{"compound": "Zr₅Ge₃O", "space_group": "#162", "system": "Pb substitutional on Zr (8-fold site), 1 out of 30", "method": "DFT-r2SCAN", "substitutional energy [eV]": 3.8}
{"compound": "Sr3SeTe2", "space_group": "Immm", "system": "(100) surface, 9.1 Å film", "method": "DFT-PBEsol", "IP [eV]": 4.3}
{"compound": "Te3SeO8", "space_group": "C2", "method": "DFT-PBEsol", "Voigt–Reuss–Hill shear modulus [GPa]": 24.15, "E_Hill [GPa]": 60.17, "maximum zone-centre phonon frequency ω_max of the modelled cell [cm^-1]": 771.6, "ν (Hill average)": 0.245, "longitudinal sound velocity v_l (polycrystalline) [km/s]": 3.533, "polycrystalline transverse sound velocity [km/s]": 2.052}
{"compound": "Sn₄PbGe₃Se₂Te₆", "space_group": "#6", "method": "PET-MAD-S 1.6 (machine-learned potential)", "bulk elastic modulus [GPa]": 29}